Simulation summary

| compound | space group | case | functional | result |
|---|---|---|---|---|
| CrF$_6$Na | Pnma, orthorhombic | (101) slab | r²SCAN+U+rVV10 | ionisation energy 8.76 eV |
| ZrMoN2 | P63/mmc | (10-12) surface | r2SCAN | surface formation energy 1.50 J m⁻² |
| LaCuGe | P63/mmc | - | r2SCAN | average vacancy-set energy 2.06 eV |
| C$_2$TaU | Pnma, orthorhombic | - | r2SCAN | shear modulus μ 156 GPa; Young's modulus 380 GPa |